Ni3Fe in P4/nmm, (100) surface, 4.9 Å film / BLYP / vacuum work function: 3.8 eV
D019 Ti3In in P63/mmc, (10-10) surface, 10.1 Å film / r2SCAN / average DOS within approximately ±0.2 eV of the Fermi level: 1.379 states/eV per atom
Zr₆RuIn in R-3, (10-10)-oriented surface, 7.0 Å film / optB88-vdW / average DOS within approximately ±0.2 eV of the Fermi level: 1.306 states/eV per atom
CsNpCuS₃ in Cmcm / MACE-MPA-0 (machine-learned potential) / formation enthalpy: -1.2 eV atom⁻¹